- tetragonal Na1 Sb1 Te2 [P4/mmm, tetragonal]: DFT (PBE) (remark: doubtful: it includes the strain energy of another functional's geometry) formation energy -0.34 eV/atom
- orthorhombic lithium tantalate [Cmcm, orthorhombic]: RPBE (remark: doubtful: it includes the strain energy of another functional's geometry) formation energy -2.43 eV/atom; vs measured: LiTaO3 (hexagonal, R3c): formation enthalpy -1419.2 kJ/mol (298 K)
- orthorhombic Ga2 Hf1 O6 Sr1 [Imm2, orthorhombic]: DFT (PBEsol) formation energy -2.53 eV/atom
- rhombohedral Al1 Cl1 K1 N1 [R3m, rhombohedral]: PBE+D3(BJ) formation energy -0.13 eV/atom
- cubic Co7 Ge6 Ti4 [Im-3m, cubic]: DFT (PBE) (remark: doubtful: it includes the strain energy of another functional's geometry) formation energy -0.50 eV/atom
- monoclinic Ge2 S3 Sn1 [Cm, monoclinic]: DFT (PBE) formation energy -0.28 eV/atom
- MgZnO2 [P3m1]: DFT (PBEsol) formation energy -2.06 eV/atom
- monoclinic Nb1 S5 Ta1 [P2/m, monoclinic]: DFT (LDA) (remark: doubtful: it includes the strain energy of another functional's geometry) formation energy -0.71 eV/atom
- orthorhombic O9 Pb3 Ti2 Zr1 [Cmmm, orthorhombic]: DFT (r2SCAN) formation energy -2.61 eV/atom
- L12 PdFe3 [Pm-3m, cubic]: MACE-MPA-0 (machine-learned potential) formation energy 0.06 eV/atom
- Na4Li2NiO4 [P21/m]: PBE+U formation energy -1.54 eV/atom
- monoclinic ordered Hf0.25Zr0.5Ti0.25O2 [P2/m, monoclinic]: MACE-MPA-0 (machine-learned potential) formation energy -3.35 eV/atom
- trigonal Mn3 Ni2 Pt1 Sb3 [P3m1, trigonal]: DFT (LDA) (remark: doubtful: it includes the strain energy of another functional's geometry) formation energy 0.03 eV/atom
- orthorhombic Ni2 O7 Si2 Tl2 [Ama2, orthorhombic]: PBE+U formation energy -2.04 eV/atom
- orthorhombic Ag1 Mo2 Pt1 [Pmm2, orthorhombic]: PET-OMat-S (machine-learned potential) formation energy 0.12 eV/atom
- rhombohedral Bi1 Fe1 La1 O6 Sc1 [R3, rhombohedral]: DFT (PBE) (remark: doubtful: it includes the strain energy of another functional's geometry) formation energy -2.27 eV/atom
- SrHfH6 [C2/m]: DFT (LDA) formation energy -0.51 eV/atom
- trigonal Al2 Ga3 In1 N6 [P3m1, trigonal]: DFT (PBEsol) (remark: doubtful: it includes the strain energy of another functional's geometry) formation energy -0.70 eV/atom
- orthorhombic Ge1 Pd5 Pt1 Si2 [Amm2, orthorhombic]: DFT (PBE) formation energy -0.61 eV/atom
- orthorhombic B2 Hf1 V1 [Pmn21, orthorhombic]: DFT (PBEsol) formation energy -0.75 eV/atom
- tetragonal In3 S4 Sb1 [I-42m, tetragonal]: DFT (PBEsol) formation energy -0.15 eV/atom
- rhombohedral C5 Si4 V1 [R3m, rhombohedral]: PET-OMat-S (machine-learned potential) formation energy -0.13 eV/atom
- orthorhombic Ba1 O6 Pb1 Zr2 [Pmm2, orthorhombic]: DFT (LDA) formation energy -3.24 eV/atom
- rhombohedral ordered K0.5Li0.5BiO3 [R32, rhombohedral]: TPSS (remark: doubtful: it includes the strain energy of another functional's geometry) formation energy -1.09 eV/atom